SevenNet-0 (machine-learned potential) gives NiCu3Al3 in R3m a formation energy from the elements of -0.21 eV/atom.
LDA gives V2CrMn in Fm-3m, no. 225 a D(E) averaged from about 0.4 eV below to about 0.4 eV above EF of 0.658 states/eV per atom.
HSE predicts that the RbSnCl3 (001) surface in P2_1/m, no. 11 (t_film = 7.8 Å) has an ionization potential of 6.29 eV.
PET-OMat-S (machine-learned potential) gives ScFe2Pt9 in P4/mmm, no. 123 (remark: not the ground state) a formation energy from the elements of -0.48 eV/atom.